Calculated properties

Within r2SCAN, Ge5 Nb2 Si1 Ta1 [C2, monoclinic] is found to have a ΘD (elastic) of 487.0 K. Within r2SCAN, Nb7 Ru1 [Im-3m, cubic] (+1.5% uniaxial strain along [001]) is found to have a density of electronic states g(E) within roughly 0.2 eV on either side of the Fermi level of 1.078 states/eV per atom, an E_strain of 2.154 meV/atom and an axial stress under uniaxial loading (tensile positive) of 2.891 GPa. Within PBEsol, Co3 Ge3 Ni1 Si1 Ti2 [P1, triclinic] (+2% uniaxial strain along [100]) is found to have a V/N of 13.4 A^3/atom. LiSe2 [Pa-3] was studied in HSE06, where its computed Eg equals 0.00 eV.